Calculated properties

According to r2SCAN, tetragonal CFeGaLa2 (space group P4/mmm, tetragonal) has a density of states within about 0.4 eV of the Fermi level of 0.742 states/eV per atom, a spin polarisation near the Fermi level of -4.71 %, a shear modulus (Hill average) of 35.51 GPa, a Young's modulus (Hill average) of 88.21 GPa, an elastic constant C11 of 142.8 GPa and an elastic constant C12 of 26.42 GPa.
According to PBEsol, the (110) facet of B2 CoZr (11.1 Å thick film) (remark: not the ground state) has a density of states within about 0.2 eV of the Fermi level of 0.866 states/eV per atom, a spin polarisation near the Fermi level of 1.16 % and a largest spin moment on one atom of 0.148 μB.
At the r2SCAN level, the (110) facet of cubic CaInLaZn (space group F-43m, cubic) (8.0 Å thick film) (remark: doubtful) shows a density of states within about 0.2 eV of the Fermi level of 0.538 states/eV per atom.
According to PBEsol+D3(BJ)-ATM, trigonal P2Pt2SrY (space group P-3m1, trigonal) has a density of states within about 0.4 eV of the Fermi level of 0.347 states/eV per atom.
At the r²SCAN+SOC level, the (110) facet of tetragonal AgMg4Sc3 (space group P4/mmm, tetragonal) (12.3 Å thick film) (remark: doubtful: it includes the strain energy of another functional's geometry) shows a surface energy of 1.08 J/m2.
According to r2SCAN, a substitutional O impurity at the S site in cubic AsCu3S4 (space group P-43m, cubic) (1 of 16 replaced) has a lattice constant a of 5.221 Å, a mean distance from the doped site to its 4 nearest neighbours of 2.164 Å and a change in volume per atom of -2.034 %.
According to HSE06, Hf5VRu4 (space group P4/mmm) (remark: not the ground state; doubtful) has a density of states within about 0.2 eV of the Fermi level of 0.443 states/eV per atom.
According to PBEsol0, tetragonal CdMgS2 (space group P-4m2, tetragonal) has an elastic Debye temperature of 273.0 K.
According to LDA, a substitutional Ti impurity at the In site (11-fold site) in trigonal In3Ni2 (space group P-3m1, trigonal) (1 of 18 replaced) has a density of states within about 0.4 eV of the Fermi level of 0.392 states/eV per atom.
At the HSE06 level, the (001) facet of tetragonal GaMg8 (space group I4/mmm, tetragonal) (4.4 Å thick film) shows a calculated band gap of 0.00 eV.
At the HSE06 level, a substitutional P impurity at the As site in a sheet of AsInS3 (1 of 4 replaced) shows a substitution energy of 0.21 eV.
According to r2SCAN, rhombohedral V7W6 (space group R-3m, rhombohedral) has a volume of 14.5 Å³/atom.
At the CHGNet 0.3.0 (machine-learned potential) level, the (10-10) facet of hexagonal Co2Pd (space group P-62m, hexagonal) (3.9 Å thick film) shows a surface energy of 1.42 J/m2.
At the PBEsol level, orthorhombic Al6NbTi5 (space group Immm, orthorhombic) shows a lowest optical phonon at the zone centre (negative if imaginary) of 40.93 cm⁻¹.
At the HSE06 level, the (001) facet of tetragonal CsNbTe4Tl2 (space group I-42m, tetragonal) (9.0 Å thick film) shows a mean distance to the nearest neighbour of 2.951 Å, a distance between the film's outermost nuclei of 7.347 Å and a shortest distance between two atoms of 2.595 Å.
According to revPBE0, a neutral S vacancy (site 2 of 6) in MgHgZn4S6 (space group P3m1) (36-atom cell) has a calculated widest gap near the Fermi level of 2.687 eV and a calculated gap between filled and empty levels of 2.687 eV.
According to rMS-RPBEl, trigonal N4Ta2TiW (space group P3m1, trigonal) has a density of states within about 0.4 eV of the Fermi level of 0.243 states/eV per atom.
At the r²SCAN+rVV10 level, the (100) facet of tetragonal B2Ta (space group I41/amd, tetragonal) (9.5 Å thick film) shows a density of states within about 0.2 eV of the Fermi level of 0.217 states/eV per atom.
At the HSEsol level, the (110) surface of Hf5MnRh4 (space group P4/mmm) (9.0 Å film) shows a calculated band gap of 0.00 eV.
According to PBEsol, a neutral Hf-on-Mo antisite (site 2 of 2) in HfMo2N3 (space group P6322) (36-atom cell) has a density of states within about 0.4 eV of the Fermi level of 0.366 states/eV per atom.
According to PBEsol, the neutral F interstitial in monoclinic Br5K2Li3 (space group C2/m, monoclinic) (supercell of 30 atoms) has a largest shift of a host atom of 1.630 Å.
According to HSE06, Si substituting for Ga (site 3 of 4) in Ga4Al3N5P2 (space group Cm) (1 in 8) has a substitution energy of 0.29 eV.
At the MACE-MPA-0 (machine-learned potential) level, SrAg2Al2 (space group I4/mmm) shows a bulk modulus of 53 GPa.
According to PBEsol, neutral antisite Pt on the Rh sublattice in orthorhombic Pt5RhY2 (space group Pbam, orthorhombic) (supercell of 32 atoms) has a density of states within about 0.4 eV of the Fermi level of 0.734 states/eV per atom.
At the PBEsol level, a neutral missing Sn atom (next to 3 Si and 1 Sn) in monoclinic GeSi12Sn3 (space group Cm, monoclinic) (32-site supercell, all Δμ = 0 relative to the elemental phases) (remark: doubtful: it relaxed to a cell whose proportions differ from the given one's by over 8%) shows a formation energy of 0.42 eV.
At the PBEsol level, a neutral In-on-Au antisite in AuInSb (space group F-43m) (48-atom cell) shows a density of states within about 0.4 eV of the Fermi level of 0.514 states/eV per atom.
According to r2SCAN, Ga substituting for Cd (site 3 of 4) in Cd4Zn4Se7Te (space group P3m1) (1 in 12) has a lattice constant a of 4.175 Å, a lattice constant c of 27.96 Å, a mean distance from the doped site to its 4 nearest neighbours of 2.636 Å and a change in volume per atom of -0.172 %.
According to HSE06, the (11-20) facet of rhombohedral CGe4 (space group R-3m, rhombohedral) (3.7 Å thick film) has a work function of 4.87 eV.
At the PBEsol level, a neutral Cd interstitial in Cd6S5Se (space group P2/m) (48-atom cell) shows a density of states within about 0.4 eV of the Fermi level of 0.077 states/eV per atom.
At the LDA level, a substitutional S impurity at the Br site (next to 2 Ca and 1 Mn) in a sheet of Br6Ca2Mn (1 of 18 replaced) shows an electron affinity of 6.13 eV.
At the HSE06 level, the (100) facet of orthorhombic AlAsGaN (space group Pmn21, orthorhombic) (3.5 Å thick film) shows a calculated smallest direct gap of 3.026 eV.
According to PBEsol, a substitutional Tl impurity at the Cd site (site 1 of 5) in monoclinic Cd5STe4 (space group Cm, monoclinic) (1 of 15 replaced) has a calculated gap between filled and empty levels of 0.000 eV.